{"formula": "orthorhombic Hf2SnPbSi4O16", "sg": "Imm2", "xc": "GGA-PBE", "mean separation ⟨d⟩ between lead and its 6 closest neighbors [angstrom]": 2.154}